Simulation summary

orthorhombic MoRu3 intermetallic (space group Pmmn), (010) slab, half a plane of Ru termination above MoRu
functional: r2SCAN
tensile surface stress averaged over directions: 2.3 N/m

X1 phase O5SiY2, Si self-interstitial, in the growth that favours it most
functional: r2SCAN with HSE06 band edges
remark: further charges may be stable
formation energy with Fermi level in mid gap: 2.72 eV

Hf6C4As (space group Cmcm), neutral As vacancy, As-rich
functional: r2SCAN
unrelaxed formation energy: 3.88 eV

AgCrHfS4 (space group Imma), (110) surface, ending in half a plane of Ag over S, from the bulk band edges
functional: r2SCAN
electron affinity: 4.58 eV

monoclinic C6H7NO2S (space group Pc)
functional: r2SCAN+rVV10 with HSE06 band edges
p type limit above valence band: 1.55 eV

LiC2O2 (space group C2/m), Cl on O's site, site 4h at 0 0.26 0.5
functional: HSE06
remark: further charges may be stable
transition level above valence band (+1/0): 1.89 eV
transition level below conduction band (+1/0): 1.81 eV
transition level above valence band (0/-1): 3.06 eV
transition level below conduction band (0/-1): 0.64 eV

Y3ScRh8 (space group R3m), neutral Y vacancy, site 3a at 0 0 0.5, Y-rich
functional: r2SCAN
unrelaxed formation energy: 3.96 eV
change of net moment: 0.0 μB

C6H5K2NaO7 (space group P-1), N on O's site, site 2i at 0.41 0.09 0.2
functional: r2SCAN+rVV10 with HSE06 band edges
zero phonon line (hole capture at charge -1): 3.62 eV
relaxation energy (hole capture at charge -1): 0.85 eV
mean phonon energy (hole capture at charge -1): 97 meV
lower bound on the Huang Rhys factor (hole capture at charge -1): 8.8
classical barrier to nonradiative capture (hole capture at charge -1): 2.26 eV
emission peak if radiative (hole capture at charge -1): 2.77 eV

orthorhombic Ge2N2O (space group Cmc2_1), C dopant on a N site
functional: r2SCAN with HSE06 band edges
remark: further charges may be stable
transition level above valence band (0/-1): 2.53 eV
transition level below conduction band (0/-1): 1.90 eV

LuAsO4 (space group I41/amd), (101) surface, ending in Lu over 2 O, from the bulk band edges
functional: r2SCAN
ionization energy: 6.36 eV

cubic O3Y2, Mg at an interstitial site, in the growth that favours it most
functional: r2SCAN with HSE06 band edges
formation energy with Fermi level at valence band top (charge +2): -5.80 eV
formation energy with Fermi level at valence band top (charge 0): 3.99 eV

monoclinic As3Be2PSi2 (space group C2), missing P atom
functional: DD-RSH-CAM
transition level above valence band (+1/0): 0.96 eV
transition level below conduction band (+1/0): 0.69 eV
transition level above valence band (0/-1): 1.50 eV
transition level below conduction band (0/-1): 0.15 eV